{"formula": "Sn₂Ge₃Si₇", "sg": "No. 6", "case": "V_Si× center (site 1 of 7), 24-atom cell, from the pure elements", "xc": "mBEEF", "remark": "doubtful: it includes the strain energy of another functional's geometry", "defect formation energy [eV]": 2.59}
{"formula": "W₂Ru₅Co", "sg": "No. 38", "case": "Ta_W center (site 1 of 2), 1 in 8", "xc": "r²SCAN", "lattice constant a [Å]": 4.297, "lattice constant b [Å]": 5.427, "lattice constant c [Å]": 9.393, "mean distance from the doped site to its 12 nearest neighbours [Å]": 2.710, "change in volume per atom [%]": 0.421}
{"formula": "Ba₄PtPdBr₂", "sg": "No. 10", "case": "Brᵢ× center, 32-atom cell", "xc": "r²SCAN", "density of states within about 0.4 eV of the Fermi level [states/eV per atom]": 0.500}
{"formula": "BaSrBiAt", "sg": "R3m", "xc": "PET-MAD-S 1.6 (machine-learned potential)", "remark": "without LO-TO splitting", "top optical phonon [cm-1]": 119}
{"formula": "Au₄In₃SnSb₄", "sg": "No. 8", "case": "In_Sb× center (site 2 of 4), 36-atom cell, from the pure elements", "xc": "PBEsol", "defect formation energy [eV]": -0.55}
{"formula": "Sn2Ge3", "sg": "Cm", "xc": "AM05", "density of states within about 0.4 eV of the Fermi level [states/eV per atom]": 0.102}
{"formula": "PdAuNiSn₂", "sg": "No. 156", "case": "(112̄0) facet, 8.7 Å film", "xc": "HSE06", "theoretical band gap [eV]": 0.00}
{"formula": "Lu₂AlNbO₇", "sg": "No. 8", "case": "Nbᵢ× center, 33-atom cell, from the pure elements", "xc": "PBEsol", "defect formation energy [eV]": 3.91}